crystal; system; method; remark; result
bare Ru(0001) surface; inhibitor layer of 1-octanethiol (bound by OctSH → C8H17S* + ½ H2), 1.57 nm² supercell; r2SCAN+rVV10; this method missed its lab check on layers' densities and losses; saturation coverage (until sites run out or further molecules gain over 2.0 eV less than the first) 5.7 molecules per nm²
Cu2O(100) with 5.6×10¹⁴ cm⁻² bridging OH (copper native oxide model); inhibitor layer of 3-hexyne (bound by hexyne + H* → C6H11*), 1.43 nm² supercell; HSE06-D3(BJ)//r2SCAN+rVV10; "r2SCAN+rVV10 missed its lab check on layers' densities and losses; this layer may not form"; saturation coverage (until sites run out or further molecules gain over 0.5 eV less than the first) 2.8 molecules per nm²
a-SiO2 with a surface OH coverage of 4.1 per nm²; inhibitor layer of trichloro(propyl)silane (bound by Si(nPr)Cl3 + H* → SiC3H7Cl2* + HCl), 1.45 nm² supercell; ωB97M-V//r2SCAN+rVV10; "r2SCAN+rVV10 missed its lab check on layers' densities and losses; one patch of a glass that a learned potential made; the slab has a lower form; this layer may not form"; saturation coverage (until sites run out or further molecules gain over 0.5 eV less than the first) 2.8 molecules per nm²
amorphous Al2O3 with 7.2 F per nm²; inhibitor layer of aniline (bound by aniline → aniline*), 1.11 nm² cell; r2SCAN+rVV10; "this method missed its lab check on layers' densities and losses; one more molecule would fit; one patch of a glass that a learned potential made; the slab has a lower form"; saturation coverage (until sites run out or further molecules gain over 0.5 eV less than the first) 0.9 molecules per nm²
bare W(110) surface; inhibitor layer of diethyl sulfide (bound by Et2S → C2H5S* + C2H5*), 1.48 nm² supercell; RPBE//r2SCAN+rVV10; r2SCAN+rVV10 missed its lab check on layers' densities and losses; saturation coverage (until sites run out or further molecules gain over 2.0 eV less than the first) 2.7 molecules per nm²
bare Cu(111) surface; inhibitor layer of pentanenitrile (bound by BuCN → C5H8N* + ½ H2), 1.48 nm² supercell; r2SCAN+rVV10; "this method missed its lab check on layers' densities and losses; the full layer is unfavourable at 200 °C and 100 Pa; this layer may not form"; saturation coverage (until sites run out or further molecules gain over 0.5 eV less than the first) 6.1 molecules per nm²
bare Mo(110) surface; inhibitor layer of benzenethiol (bound by PhSH → C6H5* + S* + ½ H2), 1.54 nm² supercell; RPBE//r2SCAN+rVV10; "r2SCAN+rVV10 missed its lab check on layers' densities and losses; the first product reacted further; this form may be reached only by further steps"; saturation coverage (until sites run out or further molecules gain over 2.0 eV less than the first) 2.0 molecules per nm²
a-HfO2 with a surface OH coverage of 6.7 per nm²; inhibitor layer of butyl(dimethylamino)dimethylsilane (bound by SiMe2(nBu)(NMe2) + H* → SiC6H15* + C2H7N), 1.19 nm² supercell; rev-vdW-DF2//r2SCAN+rVV10; "r2SCAN+rVV10 missed its lab check on layers' densities and losses; one patch of a glass that a learned potential made"; saturation coverage (until sites run out or further molecules gain over 0.7 eV less than the first) 2.5 molecules per nm²